the pre-reactive complex for gas-phase ligand exchange between W(CH3)F5 and Al(CH3)3 to form W(CH3)2F4 and Al(CH3)2F (total electron spin 0) was studied in ωB97X-D3(BJ), where its relative entropy at 298 K and 1 bar (vs. separated reactants) equals -151.2 J/(mol K) and its Σq_Hirshfeld (atoms of reactant 1) equals 0.25 e.
the reactant complex of the gas-phase oxidative addition Ru(chd)(CO)2 + HBr → RuH(chd)Br(CO)2 (singlet; chd: 1,3-cyclohexadiene) was studied in ωB97X-D3(BJ), where its relative entropy at 298 K and 1 bar (vs. separated reactants) equals -136.1 J/(mol K) and its Σq_Hirshfeld (atoms of reactant 1) equals -0.17 e.